{"formula": "orthorhombic TaNb5Ru6 (010)", "sg": "Immm", "case": "10.3 Å thick", "xc": "DFT (r2SCAN)", "WF [eV]": 4.0}
{"formula": "monoclinic MnNi4Ge", "sg": "C2/m", "xc": "HSEsol", "magnetization M [Bohr magnetons per atom]": 1.0}
{"formula": "monoclinic RuAsSe (001)", "sg": "P2_1/c", "case": "14.1 Å thick", "xc": "hybrid DFT (HSE06)", "remark": "doubtful: it includes the strain energy of another functional's geometry", "surface energy [J/m^2]": 1.1}
{"formula": "CsRbAg2HfSe4", "sg": "P2", "case": "Sc substituting for Hf, 1 in 4", "xc": "hybrid DFT (HSE06)", "remark": "doubtful: it includes the strain energy of another functional's geometry", "substitutional energy [eV]": 1.0}